Simulation summary

compound  theory  remark  theoretical Eg,ins [eV]
amorphous Si0.9Dy0.1O1.19N0.51 on 4H-SiC  dielectric-dependent PBE0  a learned potential made the glass; 4f levels left out  6.853
amorphous P0.8Sc0.2O2.3 on InP  dielectric-dependent PBE0  a learned potential made the glass; this method failed its lab check  8.855
GaN with an In0.6Y0.4O1.5 overlayer  dielectric-dependent PBE0  a learned potential made the glass  3.753
1L-MoS2 with an Y0.8Pr0.2O1.5 overlayer  dielectric-dependent PBE0  a learned potential made the glass; this method failed its lab check; 4f levels left out  5.431
GaN with a Be0.5Lu0.5O1.07N0.12 overlayer  dielectric-dependent PBE0  a learned potential made the glass  5.381
1L-WSe2 with an Al2O3 overlayer  dielectric-dependent PBE0  a learned potential made the glass; this method failed its lab check  7.250
4H-SiC with a Zn0.6Ti0.4O1.02N0.25 overlayer  dielectric-dependent PBE0  a learned potential made the glass  3.986
GaN with an Y0.6P0.4O1.9 overlayer  dielectric-dependent PBE0  a learned potential made the glass  7.456
amorphous Ga0.8Sr0.2O1.4 on GaN  dielectric-dependent PBE0  a learned potential made the glass  5.156
GaN with a Hf0.6La0.4O1.1N0.47 overlayer  dielectric-dependent PBE0  a learned potential made the glass  4.051
4H-SiC with a Zr0.7Zn0.3O1.24N0.31 overlayer  dielectric-dependent PBE0  a learned potential made the glass  4.150
amorphous Be0.9Si0.1O1.1 on GaN  dielectric-dependent PBE0  a learned potential made the glass  8.483
amorphous Ca0.6Sc0.4O1.2 on GaN  dielectric-dependent PBE0  a learned potential made the glass  5.518
4H-SiC with a HfxTi1−xO2 (x = 0.7) overlayer  dielectric-dependent PBE0  a learned potential made the glass  5.290
4H-SiC with a Hf0.6Y0.4O1.8 overlayer  dielectric-dependent PBE0  a learned potential made the glass  6.222
1L-WSe2 with a Ba0.8Zr0.2O1.2 overlayer  dielectric-dependent PBE0  a learned potential made the glass; this method failed its lab check  4.205